DFT results

glassy As–Se (6 at.% As and 94 at.% Se) / r2SCAN+rVV10 (remark: a learned potential made the glass) / density 4.212 g cm⁻³ / modulus of elasticity in tension 11.6 GPa / average number of nearest neighbors per atom 2.06 / mean nearest-neighbour bond distance 2.367 Å / ΔE_f 0.0780 eV per atom
amorphous Al72Zr28 oxide / r2SCAN+rVV10 (remark: a learned potential made the glass) / density 3.942 g cm⁻³ / modulus of elasticity in tension 151 GPa / average coordination number of the cations 5.11 / mean nearest-neighbour bond distance 1.923 Å / ΔE_f -3.35 eV per atom
glassy titanium hafnium tellurium oxide (Ti0.68Hf0.2Te0.12O2) / r2SCAN+rVV10 (remark: a learned potential made the glass) / density 5.263 g cm⁻³ / modulus of elasticity in tension 111 GPa / average coordination number of the cations 5.60 / mean nearest-neighbour bond distance 1.977 Å / ΔE_f -3.11 eV per atom
glassy Ge–As–Sb–Te (22 at.% Ge, 24 at.% As, 22 at.% Sb and 32 at.% Te) / r2SCAN+rVV10 (remark: a learned potential made the glass) / density 5.576 g cm⁻³ / modulus of elasticity in tension 29.1 GPa / average number of nearest neighbors per atom 2.95 / mean nearest-neighbour bond distance 2.675 Å / ΔE_f 0.0751 eV per atom
glassy AlSiTiOx (Al:Si:Ti = 62:20:18) / r2SCAN+rVV10 (remark: a learned potential made the glass) / density 3.138 g cm⁻³ / modulus of elasticity in tension 123 GPa / average coordination number of the cations 4.63 / mean nearest-neighbour bond distance 1.802 Å / ΔE_f -3.15 eV per atom
glassy Ga–Ge–Te–Se (20 at.% Ga, 9 at.% Ge, 31 at.% Te and 40 at.% Se) / r2SCAN+rVV10 (remark: a learned potential made the glass) / density 4.980 g cm⁻³ / modulus of elasticity in tension 24.3 GPa / average number of nearest neighbors per atom 2.82 / mean nearest-neighbour bond distance 2.524 Å / ΔE_f -0.277 eV per atom
glassy TiGeTaOx (Ti:Ge:Ta = 39:32:29) / r2SCAN+rVV10 (remark: a learned potential made the glass) / density 5.020 g cm⁻³ / modulus of elasticity in tension 72.3 GPa / average coordination number of the cations 5.01 / mean nearest-neighbour bond distance 1.881 Å / ΔE_f -2.70 eV per atom
glassy Ge–Sb–Te (7 at.% Ge, 21 at.% Sb and 72 at.% Te) / r2SCAN+rVV10 (remark: a learned potential made the glass) / density 5.838 g cm⁻³ / modulus of elasticity in tension 22.4 GPa / average number of nearest neighbors per atom 2.61 / mean nearest-neighbour bond distance 2.854 Å / ΔE_f 0.0393 eV per atom
glassy Ge–Te–Se (38 at.% Ge, 35 at.% Te and 27 at.% Se) / r2SCAN+rVV10 (remark: a learned potential made the glass) / density 4.984 g cm⁻³ / modulus of elasticity in tension 22.1 GPa / average number of nearest neighbors per atom 2.74 / mean nearest-neighbour bond distance 2.545 Å / ΔE_f -0.0484 eV per atom
glassy In–Sb–Te–Se (6 at.% In, 60 at.% Sb, 29 at.% Te and 5 at.% Se) / r2SCAN+rVV10 (remark: a learned potential made the glass) / density 6.076 g cm⁻³ / modulus of elasticity in tension 27.9 GPa / average number of nearest neighbors per atom 2.97 / mean nearest-neighbour bond distance 2.898 Å / ΔE_f 0.0111 eV per atom
glassy Si-Al-B-O-N (cation ratio Si:Al:B = 68:26:6, N/(N+O) = 0.18) / r2SCAN+rVV10 (remark: a learned potential made the glass) / density 2.588 g cm⁻³ / modulus of elasticity in tension 109 GPa / average coordination number of the cations 4.00 / mean nearest-neighbour bond distance 1.682 Å / ΔE_f -2.56 eV per atom
amorphous Hf90Ti10 oxide / r2SCAN+rVV10 (remark: a learned potential made the glass) / density 8.976 g cm⁻³ / modulus of elasticity in tension 148 GPa / average coordination number of the cations 6.31 / mean nearest-neighbour bond distance 2.086 Å / ΔE_f -3.69 eV per atom